Cs2AgCdCl5 [Cmc2_1] was studied in r2SCAN+rVV10, where its formation energy equals -1.7 eV/atom.
Rb4CaMn3F12 [Im-3m] was studied in HSE06, where its computed VBM–CBM gap equals 5.3 eV.